Computed values

## InF2(CO) + F⁺ + 2e⁻ channel in the electron ionization of gas-phase InF3(CO)
CCSD(T)//ωB97X-D3(BJ) results
remark: not checked against measurements
thermodynamic threshold energy at 0 K: 22.02 eV

## InClBr⁺ formation from gas-phase InClBr2 (e⁻ + InClBr2 → InClBr⁺ + Br + 2e⁻)
r2SCAN-D4//ωB97X-D3(BJ) results
remark: not checked against measurements
thermodynamic threshold energy at 0 K: 11.21 eV